{"formula": "RbSc₅Te₈", "sg": "C2/m, monoclinic", "case": "neutral vacancy on the tellurium sublattice (site 1 of 4), simulation box of 28 atoms", "xc": "hybrid DFT (HSE06)", "calculated energy of the lowest unoccupied state relative to the highest occupied state [eV]": 0.000}
{"formula": "alpha-PbO2", "sg": "Pbcn", "case": "Si substituting for Pb, 1 in 8", "xc": "LAK", "remark": "doubtful: it includes the strain energy of another functional's geometry", "ΔE_sub [eV]": -3.6}
{"formula": "GdPt₂Si₂ (100)", "sg": "P4/nmm, tetragonal", "case": "8.3 Å thick", "xc": "HSEsol", "E_vac − EF [eV]": 4.4}
{"formula": "AgLa₂NiZn (001)", "sg": "P2₁/m, monoclinic", "case": "6.9 Å thick", "xc": "PET-OMat-S (machine-learned potential)", "surface formation energy [J/m^2]": 0.6}
{"formula": "CGe₃Si₂", "sg": "I4̄m2, tetragonal", "xc": "DFT (r2SCAN)", "unit-cell edge length a [Å]": 3.696, "unit cell dimension c [Å]": 15.81, "ρ [g/cm³]": 4.397, "mean distance to the closest neighbouring atom [Å]": 2.238, "minimum interatomic distance excluding H atoms [Å]": 2.137}
{"formula": "PS₃Tl (110)", "sg": "Immm, orthorhombic", "case": "5.1 Å thick", "xc": "optB88-vdW", "VBM depth below vacuum [eV]": 5.8}
{"formula": "ZrTeHI", "case": "Se substituting for Te in a sheet, 1 in 9", "xc": "DFT (r2SCAN)", "remark": "doubtful", "CBM depth below vacuum [eV]": 2.8}
{"formula": "ZrTiI4", "case": "V substituting for Zr in a sheet, 1 in 6", "xc": "DFT (PBEsol)", "unit-cell edge length a [Å]": 3.717, "cell parameter along the b axis [Å]": 6.647, "out-of-plane distance between the outermost atoms [Å]": 4.295, "mean dopant-site bond length (CN = 8) [Å]": 2.954, "areal strain based on area per atom [%]": 0.732}
{"formula": "Mg3Pb12Te2S10Se3", "sg": "P1", "case": "far pair", "xc": "r2SCAN+SOC", "remark": "doubtful: it includes the strain energy of another functional's geometry", "E_int of the pair (< 0 for attraction) [eV]": -0.053}
{"formula": "LaY14Zr", "sg": "P4/mmm", "case": "neutral Y vacancy (site 5 of 5), 32-atom cell", "xc": "DFT (LDA)", "density of electronic states g(E) within roughly 0.4 eV on either side of the Fermi level [states/eV per atom]": 1.635}
{"formula": "Zr6VTe2", "sg": "P-62m", "case": "Br substituting for Te, 25% Br", "xc": "SOGGA", "density of electronic states g(E) within roughly 0.4 eV on either side of the Fermi level [states/eV per atom]": 0.907}
{"formula": "As₂SSc₃ (101̄0)", "sg": "P3̄m1, trigonal", "case": "6.5 Å thick", "xc": "DFT (r2SCAN)", "mean distance to the closest neighbouring atom [Å]": 2.527, "separation of the film's two opposite outermost atomic planes [Å]": 5.545, "minimum distance between any two atoms [Å]": 2.466}
{"formula": "BaCuScSe₃", "sg": "P2₁/m, monoclinic", "xc": "DFT (PBEsol)", "remark": "doubtful", "electron effective mass m* [m_e]": 0.50}
{"formula": "AlBaPdSr (112̄0)", "sg": "R3m, rhombohedral", "case": "6.6 Å thick", "xc": "v2-sregTM", "density of electronic states g(E) within roughly 0.2 eV on either side of the Fermi level [states/eV per atom]": 0.973}
{"formula": "Fe2RhPd", "sg": "P4/mmm", "case": "Pt substituting for Pd, 1 in 8", "xc": "DFT (PBEsol)", "ΔE_sub [eV]": -0.4}
{"formula": "Pt3Se4Te2", "sg": "R3", "case": "Sb substituting for Te (site 2 of 2), 1 in 8", "xc": "r2SCAN+D3(BJ)", "density of electronic states g(E) within roughly 0.4 eV on either side of the Fermi level [states/eV per atom]": 0.263}
{"formula": "Ca₂CuP₃Pt₇", "sg": "I4̄m2, tetragonal", "case": "neutral vacancy on the platinum sublattice (site 3 of 4), 26-atom supercell, referenced to the pure elements", "xc": "hybrid DFT (HSE06)", "remark": "doubtful: it includes the strain energy of another functional's geometry", "E_f [eV]": 1.6}
{"formula": "rhombohedral Sb₂Te₃", "sg": "R3̄m, rhombohedral", "case": "palladium-for-antimony substitution, sublattice concentration 1/14", "xc": "r2SCAN+D3(BJ)", "unit-cell edge length a [Å]": 4.251, "unit cell dimension c [Å]": 30.52, "mean dopant-site bond length (CN = 6) [Å]": 2.808, "relative change in volume per atom [%]": -2.645}
{"formula": "Cd₂MgSTe₂ (010)", "sg": "Imm2, orthorhombic", "case": "13.2 Å thick", "xc": "DFT (PBEsol)", "VBM depth below vacuum [eV]": 5.5}
{"formula": "Ag₃Au₈ (100)", "sg": "C2/m, monoclinic", "case": "13.2 Å thick", "xc": "DFT (r2SCAN)", "surface formation energy [J/m^2]": 1.1}
{"formula": "CuGePSe", "sg": "R3m", "case": "neutral Se-on-Cu antisite, 28-atom cell", "xc": "DFT (PBEsol)", "density of electronic states g(E) within roughly 0.4 eV on either side of the Fermi level [states/eV per atom]": 0.326}
{"formula": "Pd₆SiSn₂", "sg": "P6̄2m, hexagonal", "xc": "DFT (PBEsol)", "elastic stiffness c33 [GPa]": 180.3, "elastic stiffness c44 [GPa]": 72.24, "Poisson's ratio from the Hill-averaged bulk and shear moduli": 0.360, "polycrystalline P-wave velocity [km/s]": 4.732, "transverse wave speed cT in a polycrystalline solid [km/s]": 2.216, "Debye temperature (elastic) [K]": 296.2}
{"formula": "LiO₆ScTi₂", "sg": "Pmc2₁, orthorhombic", "xc": "SevenNet-l3i5 (machine-learned potential)", "formation energy [eV per atom]": -3.1}
{"formula": "HfS₂Se₃TeZr₂", "sg": "Cm, monoclinic", "xc": "rev-vdW-DF2", "volume [Å^3/atom]": 25}
{"formula": "Ir₃Rh", "case": "(111) thin film, around 9 angstroms thick, outermost rhodium swapped out for zirconium", "xc": "rev-vdW-DF2", "remark": "doubtful", "density of electronic states g(E) within roughly 0.2 eV on either side of the Fermi level [states/eV per atom]": 0.895}
{"formula": "CdCsKSn", "sg": "Amm2, orthorhombic", "case": "neutral cadmium-on-tin antisite (site 2 of 2), 32-atom supercell, referenced to the pure elements", "xc": "PET-OMat-S (machine-learned potential)", "E_f [eV]": 1.0}
{"formula": "IrSiTa", "sg": "Pnma, orthorhombic", "case": "neutral vacancy on the tantalum sublattice, simulation box of 24 atoms", "xc": "DFT (r2SCAN)", "density of electronic states g(E) within roughly 0.4 eV on either side of the Fermi level [states/eV per atom]": 0.425}
{"formula": "CGe₈Sn₅", "sg": "Cm, monoclinic", "case": "indium-for-tin substitution (site 5 of 5), sublattice concentration 1/15", "xc": "DFT (LDA)", "remark": "doubtful: it includes the strain energy of another functional's geometry", "ΔE_sub [eV]": 0.3}
{"formula": "As₄Ca₃Pd₂", "sg": "C2/m, monoclinic", "xc": "hybrid DFT (HSE06)", "calculated bandgap energy [eV]": 0.0}
{"formula": "NbNiO₄", "sg": "I4₁md, tetragonal", "xc": "MACE-MPA-0 (machine-learned potential)", "remark": "without LO-TO splitting", "top zone-centre optical mode [cm^-1]": 754}
{"formula": "In₃SbSe₂", "sg": "I4/mmm, tetragonal", "case": "neutral selenium-on-antimony antisite, simulation box of 30 atoms", "xc": "HSE12s", "density of electronic states g(E) within roughly 0.4 eV on either side of the Fermi level [states/eV per atom]": 0.278}
{"formula": "KLiO", "sg": "Cmce", "case": "(001) surface, 12.8 Å film", "xc": "r2SCAN+D3(BJ)-ATM", "calculated bandgap energy [eV]": 2.6}